Simulation summary

crystal; case; method; remark; result
atomic Cl adsorbed on amorphous Al2O3 with 7.2 F per nm²; coverage 0.90 per nm²; r2SCAN+rVV10; "one small patch, and a learned potential made the glass; the surface is metastable, as it has a lower form; a bond of the surface opens"; shortest bond from adsorbate Cl to surface Al 2.09 Å
diamond (C); O_C–Sn_C pair, defect charge of 0; r²SCAN; such values missed their lab check; "initial-state C 1s binding-energy shift from the perfect crystal (mean over 2 atoms 1.9 Å from the defect's centre) 1.94 eV; initial-state C 1s binding-energy shift from the perfect crystal (one atom 2.0 Å from the defect's centre) -2.05 eV; initial-state C 1s binding-energy shift from the perfect crystal (one atom 2.2 Å from the defect's centre) -1.42 eV; initial-state C 1s binding-energy shift from the perfect crystal (mean over 2 atoms 2.5 Å from the defect's centre, the lower in value of 2 sorts there) 0.15 eV; initial-state C 1s binding-energy shift from the perfect crystal (mean over 2 atoms 2.5 Å from the defect's centre, the higher in value of 2 sorts there) 0.65 eV; initial-state C 1s binding-energy shift from the perfect crystal (mean over 2 atoms 2.6 Å from the defect's centre) -1.46 eV"
amorphous InGaZnO4; "Zn atom (bonded to 4 O; 3.23 Å from the defect) at interstitial H (charge -1; as H on metal; nearest metals In at 1.9 Å, In at 1.9 Å, Ga at 2.8 Å, Ga at 2.8 Å and Zn at 3.2 Å)"; LAK on r2SCAN geometries; "such values missed their lab check; a learned potential made the glass; usually not the lowest form at this charge; includes a lasting rearrangement of the glass"; quadrupole coupling C_Q of ⁶⁷Zn 33.7 MHz
amorphous HfO2 with 6.7 OH per nm²; "C atom (bonded to 3 H and C; the lower in binding energy of 2 such) of intact adsorbed iPrOH, coverage 0.84 per nm²"; r2SCAN ΔSCF on r2SCAN+rVV10 geometries; "not checked against measurements; one small patch, and a learned potential made the glass"; "core-level C 1s binding-energy shift (relative to C bonded to 3 H and C in gaseous iPrOH) -1.01 eV; initial-state part of the C 1s shift (relative to C bonded to 3 H and C in gaseous iPrOH) 0.19 eV; final-state (screening) part of the C 1s shift (relative to C bonded to 3 H and C in gaseous iPrOH) -1.20 eV"
formation of the GaF2(CO)⁺/F⁻ ion pair in electron collisions with free GaF3(CO) molecules; -; B2GP-PLYP-D3(BJ)//ωB97X-D3(BJ); not checked against measurements; thermochemical threshold energy at 0 K 10.17 eV
a-SiCN:H with 39 at.% H (modeled as Si36N22C28H54); reaction Si-N + HCl → Si-Cl + H-N of one molecule with one Si-N bond, at one 1.77 Å bond picked for a low transition state, with the attacked Si bonded to 1 H, 1 N and 2 C, and the leaving N to 1 H and 2 Si at angles of 114° and 121° to the bond; transition-state theory on r2SCAN+rVV10; "not checked against measurements; the glass is a bond-switching model; may be several orders of magnitude too high; the highest of 2 saddles; a higher saddle may lie on the way; no tunnelling or back reaction"; "log10 of the rate constant in s⁻¹ (once the molecule is beside the bond, 25 °C) 7.4; log10 of the rate per bond in s⁻¹ (in equilibrium with the gas at 1 bar, 25 °C) 6.7"
wurtzite CoO(0001) with 5.7 bridging OH per nm² (a model of cobalt's native oxide); "reaction MoO2Cl2 → MoO2Cl* + Cl* at a full inhibitor layer of acetic acid (bound by AcOH + OH* → C2H3O2* + H2O; 5.7 per nm²), 1.40 nm² cell"; rev-vdW-DF2//r2SCAN+rVV10; "not checked against measurements; other bonds change too; this method nearly closes the oxide's gap"; reaction energy (from the separated reactants to the adsorbed products) 0.68 eV
dissociation of gaseous Ir(PF3)2⁻ into Ir(PF3)⁻ and PF3; -; ωB97M-V//ωB97X-D3(BJ); "not checked against measurements; a ground state's spin is unsure"; dissociation energy at 0 K 3.08 eV
polar orthorhombic (Pca21) Hf0.5Zr0.5O2 with Sb on 6.25% of the cation sites and compensating vacancies on 1.56% of the O sites; zero pressure, one Hf15Zr15Sb2O63 SQS; LDA; not checked against measurements; "lattice constant a 5.222 Å; lattice constant b 5.005 Å; lattice constant c 5.032 Å"
amorphous In-Ga-Zn oxide (In:Ga:Zn = 1:1:2); "O atom (bonded to 1 In, 2 Ga and 1 Zn; 2.70 Å from the defect) at interstitial H (charge -1; as H on metal; nearest metals Ga at 1.6 Å, Zn at 2.1 Å, Ga at 2.6 Å, Zn at 2.7 Å and Ga at 3.1 Å)"; LAK on r2SCAN geometries; "such values missed their lab check; a learned potential made the glass; usually not the lowest form at this charge"; quadrupole coupling C_Q of ¹⁷O 1.97 MHz
pair of neutral Kr and Nb atoms in vacuum; lowest state found, referenced to the free atoms; scalar-relativistic CCSD(T); not checked against measurements; "interaction energy (2.6 Å apart) 0.125 eV; interaction energy (2.8 Å apart) -0.013 eV"
gas-phase dissociation MoOCl(OMe)⁺ → MoOCl + OCH3⁺ (rearranged); -; ωB97M-V//ωB97X-D3(BJ); not checked against measurements; dissociation energy at 0 K 2.93 eV